| formula | symmetry | functional | result |
|---|---|---|---|
| rhombohedral W6Mo | R-3 | DFT (r2SCAN) | ΔHf 0.0 eV/atom |
| orthorhombic Sr2Au3As(120) surface | Imm2 | DFT (r2SCAN) | E_surf 0.7 J/m2 |
| tetragonal SrSeO4 | I41/a | r2SCAN+rVV10 | magnetic moment 0.0 μ_B/atom |
| orthorhombic K2AgP | Cmcm | DFT (r2SCAN) | calculated density 3.21 g cm⁻³; ΔE vs. competing phases -42 meV atom⁻¹; crystal binding energy relative to isolated atoms 2.44 eV/atom |
| orthorhombic HoNiSn | Pnma | DFT (r2SCAN) | calculated density 9.54 g cm⁻³; ΔE vs. competing phases -48 meV atom⁻¹; density of states at the Fermi level 0.52 per eV per atom |
| cubic CaIn5O8 | F-43m | r2SCAN, with independent particles | film k at 365 nm 0.09; film RI at 365 nm 1.90 |
| Li3Ti2V3O10 | P-1 | r2SCAN+U | theoretical E_gap 1.4 eV |
| orthorhombic Ni8Ge2B3 | Pmmn | DFT (r2SCAN) | calculated density 8.40 g cm⁻³; ΔE vs. competing phases -22 meV atom⁻¹; crystal binding energy relative to isolated atoms 5.19 eV/atom; density of states at the Fermi level 0.24 per eV per atom |
| MgHgTe2 | R3m | Boltzmann equation in r2SCAN+rVV10 | ratio of coherence conductivity κc to total lattice thermal conductivity κL at 300 K (BTE with the r2SCAN functional) 5.00 %; max-to-min anisotropy ratio of the phonon thermal conductivity at 300 K from r²SCAN BTE calculations 1.57; lattice thermal conductivity along the least conductive direction at 300 K (BTE, r2SCAN) 1.13 W/m-K; mean relative phonon linewidth at 300 K (BTE, r2SCAN) 5.80 %; average κL at 300 K (BTE, r2SCAN) 1.56 W/m-K |
| BaYCuSe3 | Cmcm | a photodiode's simulation (drift-diffusion, with HSE06's gap and AMSET on r2SCAN's bands) | photodiode f_3dB 1.38 GHz; efficiency-bandwidth product 1.38 GHz; saturation current density J_sat 114.8 A/cm²; quantum efficiency under 248 nm illumination 100 % |
| fct CoPt(201) surface | - | DFT (r2SCAN) | E_surf 2.0 J/m2 |
| Cd2Ge3O8 | P4332 | DFT (r2SCAN) | calculated density 6.01 g cm⁻³; ΔE vs. competing phases 35 meV atom⁻¹; crystal binding energy relative to isolated atoms 4.46 eV/atom |